Crystal  Space group  experiment  Theory  Remark  Result
ZrCdF6  R-3  -  r²SCAN+U  without LO-TO splitting  top zone-centre optical mode 629 cm⁻¹
Mo2EuNaO8  P-3m1  -  GGA-PBEsol  -  f-electron excitation energy to the unoccupied bands in the Hubbard-I approximation 7.9 eV
PtYSi  Pnma  -  r²SCAN  -  spin polarization of the current (negative for minority spin) 0.0 %
Rh3MnNdB  P6/mmm  -  r²SCAN  4f moments left out  maximum local moment m_max 3.88 μ_B; saturation magnetisation μ_0M_s 0.00 T; magnitude of the spin polarisation P at the Fermi energy 0.0 %; lowest energy among non-FM spin configurations, referenced to FM -74 meV per magnetic atom
FeRe4Hf9  P6_3/mmc  -  r²SCAN  -  average volume per atom 19.0 Å³ per atom
Sn2FeNaO6  Pm  -  r²SCAN+U  -  magnetic moment 0.00 μB/atom
CuMnO3  P-1  -  r²SCAN  -  crystal density 5.74 g/cm^3; formation energy with respect to competing phases 6 meV atom⁻¹; E_coh 4.63 eV per atom
PdCuBa2O4  P2_1/m  -  r²SCAN  -  average volume per atom 16.9 Å³ per atom
alpha-Fe2O3  R-3c  Curie-Weiss temperature -2000 K (hematite)  r²SCAN+U fit to orders  -  magnon bandwidth from energy mapping 110 meV; Weiss temperature θ from a fit to spin-configuration energies -1040 K; spin-wave velocity (total-energy mapping) 33.3 km/s; mean-field T_N from exchange constants fitted to magnetic orderings 1023 K
IrNaCs2F6  Fm-3m  -  PBEsol, quasi-harmonic to first order  -  αL (directional mean, 300 K, PBEsol) 31.2 ppm/°C; thermodynamic Gruneisen parameter γth from PBEsol at room temperature 1.66; (∂P/∂T)_V at room temperature from PBEsol 3.67 MPa/K
ThCl3  P63/mcm  -  r²SCAN+rVV10  -  enthalpy of formation -2.27 eV per atom
C3PN3  R3c  -  r²SCAN+D4  -  average volume per atom 18.7 Å³ per atom
Ir2Sr3O9  Cm  -  r²SCAN  -  enthalpy of formation -1.89 eV per atom
K2CrCl4  P4/mmm  -  r²SCAN+rVV10  -  crystal density 2.24 g/cm^3; formation energy with respect to competing phases 26 meV atom⁻¹; E_coh 3.48 eV per atom
Zn2SiS4  Pmn2_1  -  GGA-PBE  -  magnetic moment 0.00 μB/atom
AlScBa2Te2Se3  Cmc2_1  -  r²SCAN+rVV10  -  crystal density 4.99 g/cm^3; formation energy with respect to competing phases 59 meV atom⁻¹; E_coh 4.58 eV per atom
VCsF3  P6_3/mmc  -  PBE+U  -  magnetic moment 0.00 μB/atom
NbMoBe4  P63mc  -  r²SCAN  -  crystal density 5.67 g/cm^3; formation energy with respect to competing phases -11 meV atom⁻¹; E_coh 4.84 eV per atom; D(EF) 0.31 per eV per atom
MnRe3Th2  P6_3/mmc  -  r²SCAN  -  crystal density 15.15 g/cm^3; formation energy with respect to competing phases -58 meV atom⁻¹; E_coh 6.41 eV per atom; D(EF) 0.59 per eV per atom
hcp Li  P6_3/mmc  -  r²SCAN  -  enthalpy of formation 0.00 eV per atom
Cu2Ba3Rb2Sb2S10  C2/m  -  r²SCAN+rVV10  -  enthalpy of formation -1.25 eV per atom
Cr2Ni2O7  C2/m  -  r²SCAN+U  -  maximum local moment m_max 1.68 μ_B; lowest energy among non-FM spin configurations, referenced to FM -33.4 meV per magnetic atom
MnMgSrSb2  C2  -  r²SCAN  -  magnetic moment 0.00 μB/atom
GeI  P-3m1  -  r²SCAN+rVV10  -  magnetic moment 0.00 μB/atom
NaMnSiO4  Pnma  -  r²SCAN+U+rVV10  -  average volume per atom 10.5 Å³ per atom
LiNaF2  I4_1/amd  -  r²SCAN  -  crystal density 2.77 g/cm^3; formation energy with respect to competing phases 47 meV atom⁻¹; E_coh 4.12 eV per atom
ZnNa2S2  Ibam  -  r²SCAN+rVV10  -  bulk elastic modulus 38 GPa
VBiO4  P3_121  -  GGA-PBE  -  enthalpy of formation -1.96 eV per atom
W2AlRbO8  P2  -  r²SCAN  -  average volume per atom 16.1 Å³ per atom
KMgScSe3  R3m  -  HSE  -  calculated E_gap 2.57 eV
Cs3Sb7  P63mc  -  r²SCAN  -  enthalpy of formation -0.39 eV per atom
BaSrSi2O6  C2/c  -  HSE  -  calculated E_gap 6.46 eV